Simulation summary

- MgCdSe2 (space group P4/mmm): PET-OMat-S (machine-learned potential) average volume per atom 22.5 Å3/atom
- trigonal ordered TiSSe0.5Te0.5 (space group P3m1, trigonal): rVV10 density of states within about 0.2 eV of the Fermi energy 0.441 states/eV per atom
- tetragonal ordered AlP0.75As0.25 (space group I-42m, tetragonal), [001] axis strained by +2.4%, remaining dimensions unchanged: WC theoretical band gap 1.31 eV
- rhombohedral CdPb3S3Se (space group R3m, rhombohedral): PET-MAD-S 1.6 (machine-learned potential) c44 31.19 GPa, VRH Poisson's ratio 0.335, longitudinal wave speed c_L in a polycrystal 3.439 km s⁻¹, transverse sound velocity v_t of the polycrystalline aggregate 1.714 km s⁻¹, θ_D^el 194.2 K